Calculated properties

When CoCp(CO)2 adsorbed on bare Ru(0001) (coverage 0.99 per nm², intact) is calculated with r2SCAN+rVV10 (remark: at best metastable, as a reacted form is lower in r2SCAN+rVV10), the deformation energy of the surface is 0.42 eV, the deformation energy of the adsorbate is 3.00 eV, the interaction energy of the deformed adsorbate and surface is -7.26 eV and the nonlocal dispersion term of the adsorption energy is -0.90 eV.